When Ba7Pt2Au2In intermetallic [I4/mmm, No. 139] is calculated with r2SCAN meta-GGA, the minimum Ba–Pt interatomic distance is 2.96 Å, the minimum Ba–Au interatomic distance is 3.20 Å and the minimum Ba–In interatomic distance is 4.24 Å.
We ran r2SCAN meta-GGA on YSc2Pt [Cmcm] and found that its minimum Sc–Pt interatomic distance is 2.73 Å and its minimum Y–Pt interatomic distance is 2.87 Å.
We ran r2SCAN+rVV10 on HgS [I-43m] and found that its minimum Hg–S interatomic distance is 2.40 Å.
We ran r2SCAN+U on K3MoF7 [Cm] and found that its minimum Mo–F interatomic distance is 2.01 Å and its minimum K–F interatomic distance is 2.56 Å.
When TiNiSi-type YPdAl is calculated with r2SCAN meta-GGA, the minimum Pd–Al interatomic distance is 2.60 Å and the minimum Y–Pd interatomic distance is 2.85 Å.
When LaCoSi (lanthanum cobalt silicide) [P4/nmm, No. 129] is calculated with r2SCAN+rVV10, the minimum Co–Si interatomic distance is 2.33 Å and the minimum La–Co interatomic distance is 3.02 Å.
We ran r2SCAN+rVV10 on NaTlPuCl6 [P-31c] and found that its minimum Pu–Cl interatomic distance is 2.61 Å, its minimum Na–Cl interatomic distance is 2.77 Å and its minimum Tl–Cl interatomic distance is 3.13 Å.
We ran r2SCAN meta-GGA on NiCo3Se4 (nickel cobalt selenide) [P-43m, No. 215] and found that its minimum Co–Se interatomic distance is 2.36 Å and its minimum Ni–Se interatomic distance is 2.39 Å.
When CsK2Na3I6 (cesium potassium sodium iodide) [C2/m, No. 12] is calculated with r2SCAN+rVV10, the minimum Na–I interatomic distance is 3.18 Å, the minimum K–I interatomic distance is 3.50 Å and the minimum Cs–I interatomic distance is 3.66 Å.
We ran r2SCAN meta-GGA on K2CdGe2O6 [C2221, No. 20] and found that its minimum Ge–O interatomic distance is 1.72 Å, its minimum Cd–O interatomic distance is 2.15 Å and its minimum K–O interatomic distance is 2.65 Å.
When Bi2CdTcO6 (bismuth cadmium technetium oxide) [R3, No. 146] is calculated with r2SCAN meta-GGA, the minimum Tc–O interatomic distance is 2.03 Å, the minimum Cd–O interatomic distance is 2.20 Å and the minimum Bi–O interatomic distance is 2.31 Å.
When K2NaCaCl5 (potassium sodium calcium chloride) [Cmc21, No. 36] is calculated with r2SCAN+rVV10, the minimum Na–Cl interatomic distance is 2.57 Å, the minimum Ca–Cl interatomic distance is 2.69 Å and the minimum K–Cl interatomic distance is 3.02 Å.
We ran r2SCAN+U on Li2FeAlO4 (lithium iron aluminum oxide) [Pc, No. 7] and found that its minimum Al–O interatomic distance is 1.76 Å, its minimum Fe–O interatomic distance is 1.88 Å and its minimum Li–O interatomic distance is 1.95 Å.
We ran r2SCAN meta-GGA on Y2RhPd [Fm-3m] and found that its minimum Y–Pd interatomic distance is 2.99 Å and its minimum Y–Rh interatomic distance is 2.99 Å.
We ran r2SCAN+rVV10 on Ba6TeSe5 [C2/m] and found that its minimum Ba–Se interatomic distance is 3.25 Å and its minimum Ba–Te interatomic distance is 3.42 Å.
When KLiThBr6 (potassium lithium thorium bromide) [P-31c, No. 163] is calculated with r2SCAN+rVV10, the minimum Li–Br interatomic distance is 2.75 Å, the minimum Th–Br interatomic distance is 2.84 Å and the minimum K–Br interatomic distance is 3.22 Å.
When Ba2NiMnClF7 [P21/m] is calculated with r2SCAN+U, the minimum Ni–F interatomic distance is 1.99 Å, the minimum Mn–F interatomic distance is 2.06 Å, the minimum Ni–Cl interatomic distance is 2.47 Å and the minimum Ba–F interatomic distance is 2.64 Å.
When Li2AlH5 (lithium aluminum hydride) [Cmcm, No. 63] is calculated with r2SCAN meta-GGA, the minimum Al–H interatomic distance is 1.67 Å and the minimum Li–H interatomic distance is 1.83 Å.
When MnAl2 intermetallic [Cmcm, No. 63] is calculated with r2SCAN meta-GGA, the smallest aluminum–aluminum separation d_min is 2.63 Å and the minimum Mn–Al interatomic distance is 2.66 Å.
We ran r2SCAN+U+rVV10 on Ag4MnCl6F [F-43m, No. 216] and found that its minimum Ag–F interatomic distance is 2.30 Å and its minimum Mn–Cl interatomic distance is 2.46 Å.
We ran r2SCAN meta-GGA on NbPdAl intermetallic [I4mm, No. 107] and found that its minimum Pd–Al interatomic distance is 2.58 Å and its minimum Nb–Al interatomic distance is 2.81 Å.
We ran r2SCAN meta-GGA on ScZrFeSi2 (scandium zirconium iron silicide) [C2/m, No. 12] and found that its minimum Fe–Si interatomic distance is 2.28 Å, its minimum Sc–Si interatomic distance is 2.72 Å and its minimum Zr–Si interatomic distance is 2.77 Å.
When KErTe2 [R-3m] is calculated with r2SCAN+rVV10, the minimum Er–Te interatomic distance is 3.06 Å and the minimum K–Te interatomic distance is 3.47 Å.
We ran r2SCAN meta-GGA on KGeNbO5 [C2/c, No. 15] and found that its minimum Ge–O interatomic distance is 1.76 Å, its minimum Nb–O interatomic distance is 1.94 Å and its minimum K–O interatomic distance is 2.54 Å.
When ScSe2S [Cmcm, No. 63] is calculated with r2SCAN+rVV10, the minimum Sc–S interatomic distance is 2.62 Å and the smallest selenium–selenium separation d_min is 2.65 Å.
We ran r2SCAN+rVV10 on Na2Pb2USe6 (sodium lead uranium selenide) [C2/m, No. 12] and found that its minimum U–Se interatomic distance is 2.67 Å, its minimum Na–Se interatomic distance is 2.99 Å and its minimum Pb–Se interatomic distance is 2.99 Å.
When Sr2IrPt3Sn4 [P-4m2] is calculated with r2SCAN meta-GGA, the minimum Pt–Sn interatomic distance is 2.66 Å, the minimum Ir–Sn interatomic distance is 2.67 Å and the minimum Sr–Sn interatomic distance is 3.47 Å.
When HgInCl (mercury indium chloride) [I4/mmm, No. 139] is calculated with r2SCAN+rVV10, the minimum In–Cl interatomic distance is 2.83 Å and the smallest mercury–mercury separation d_min is 3.04 Å.
When LiTe2F9 [P-1, No. 2] is calculated with r2SCAN meta-GGA, the minimum Te–F interatomic distance is 1.84 Å and the minimum Li–F interatomic distance is 1.97 Å.
When C12H8CoN8 [P-1, No. 2] is calculated with r2SCAN+rVV10, the minimum C–H interatomic distance is 1.08 Å, the smallest nitrogen–nitrogen separation d_min is 1.15 Å, the minimum C–N interatomic distance is 1.32 Å, the smallest carbon–carbon separation d_min is 1.36 Å and the minimum Co–N interatomic distance is 2.08 Å.
When MgMn3TiO8 (magnesium manganese titanium oxide) [Cm, No. 8] is calculated with r2SCAN+U, the minimum Mn–O interatomic distance is 1.87 Å, the minimum Ti–O interatomic distance is 1.89 Å and the minimum Mg–O interatomic distance is 1.97 Å.
We ran r2SCAN meta-GGA on BaCa2 intermetallic [C2/m, No. 12] and found that its smallest calcium–calcium separation d_min is 3.90 Å and its minimum Ba–Ca interatomic distance is 4.13 Å.